Calculations on a-SiO$_{2}$ (low density) containing one interstitial Rh atom (in the +1 charge state, mean over the most stable site of each cell) with r2SCAN (remark: the glass is a bond-switching model) yield a Bader charge of Rh of 0.72 e and a spin moment of the whole cell (N↑ − N↓) of 2 μB.
With r2SCAN, we obtain for one excess Rh atom in titanium boride (TiB$_{2}$) (P6/mmm) (occupying a B site after displacing its B atom) a Bader charge on Rh of -1.23 e, a Rh magnetic moment of 0 μB, an Ω$_{rel}$ of 24.5 Å^3, a minimum Rh-B distance of 1.95 angstrom and a minimum Rh-Ti distance of 2.46 angstrom.
With r2SCAN, we obtain for rhodium on the molybdenum site in molybdenum carbide (MoC) (P$\bar{6}$m2) a Bader charge on Rh of 0.33 e, a Rh magnetic moment of 0 μB, an Ω$_{rel}$ of -0.9 Å^3, a minimum Rh-C distance of 2.22 angstrom and a minimum Rh-Mo distance of 2.81 angstrom.
With r2SCAN, we obtain for rhodium diffusion by exchange with a vacancy in Ni$_{2}$Al$_{3}$ intermetallic (P$\bar{3}$m1) (Ni-site substitutional–vacancy pair, vacancy also on the Ni site) a rhodium Bader net charge in the minimum-energy state of -3.75 e, a m_Rh, lowest-energy state of 0 μB, a ΔV$_{rel}$ (ground state) of 3.4 Å^3, a minimum Rh-Al distance in the ground state of 2.44 angstrom and a minimum Rh-Ni distance in the ground state of 2.77 angstrom.
Calculations on a surface Rh atom (bonded to 9 Rh, and to C of the adsorbate; level with the adsorbate-free surface's top heavy atom; one of 3 alike) beside intact adsorbed CH3 on bare (111)-oriented rhodium surface (adsorbate coverage of 1.01 per nm²) with r2SCAN on r2SCAN+rVV10 geometries yield a Q$_{Bader}$ of Rh (ground state) of 0.05 e and a Q$_{Bader}$ of Rh (final state, incl. core-hole charge) of -0.07 e.
Calculations on an extra Rh atom in amorphous Ta3N5 (charge +3, mean over cells' lowest sites) with r2SCAN (remark: a learned potential made the glass) yield a Bader charge of Rh of 0.96 e and a spin moment of the whole cell (N↑ − N↓) of 0.0 μB.
With r2SCAN, we obtain for rhodium diffusion by exchange with a vacancy in Ag (Fm$\bar{3}$m) (Ag-site substitutional–vacancy pair, vacancy also on the Ag site) a Bader charge on Rh at the saddle point of -0.18 e, a Rh magnetic moment at the saddle point of 0 μB, a saddle-point relaxation volume of -6.9 Å^3 and a nearest rhodium-silver distance at the transition state of 2.66 angstrom.
With r2SCAN, we obtain for an interstitial rhodium atom in titanium silicide (TiSi) (Pnma) a Bader charge on Rh of -1.52 e, a Rh magnetic moment of 0 μB, an Ω$_{rel}$ of 22.6 Å^3, a minimum Rh-Si distance of 2.33 angstrom and a minimum Rh-Ti distance of 2.34 angstrom.
Calculations on rhodium interstitial in amorphous TiSi$_{2}$O$_{6}$ (net charge +1, mean of the cells) with r2SCAN (remark: a learned potential made the glass) yield a Bader charge of Rh in the initial state of the migration of 0.75 e, a total spin moment at the initial state (IS) of the hop of 1 μB, a distance from Rh to its nearest atom at the start of migration of 2.12 angstrom and a host strain energy at the start of the migration path of 1.06 eV.